Computed values

[harmonic transition-state theory on RPBE//rev-vdW-DF2] dissociation of adsorbed I2 into 2 I adatoms on the Si-terminated NiSi₂(111) surface (remark: no saddle was found on the path): log10 of the reverse rate constant in s⁻¹ at 300 °C, per site at unit coverages = -1.6, log10 γ at 300 °C, γ = reaction probability per gas-surface collision = 0.0
[harmonic transition-state theory on r2SCAN+rVV10//rev-vdW-DF2] AlHF* → AlF* + H* on Al/Ir-terminated IrAl(110) (remark: the same calculation in rev-vdW-DF2 missed its lab check on barriers): log10 of the reverse rate constant in s⁻¹ at 300 °C, per site at unit coverages = 11.1
[harmonic transition-state theory on RPBE//rev-vdW-DF2] reaction Rh(EtCp)(cod)* → Rh(cyclo[C(CHCH3)CHCHCHCH])(cod)* + H* on Rh(111), cod: 1,5-cyclooctadiene: log10 of the reverse rate constant in s⁻¹ at 300 °C, per site at unit coverages = 2.9, log10 γ at 300 °C, γ = reaction probability per gas-surface collision = -13.4
[harmonic transition-state theory on RPBE//rev-vdW-DF2] SiI₂CH₂CHCH₂* → SiICH₂CHCH₂* + I* on Ni/Si-terminated NiSi(111) (remark: the surface itself rearranges): log10 of the reverse rate constant in s⁻¹ at 300 °C, per site at unit coverages = 6.4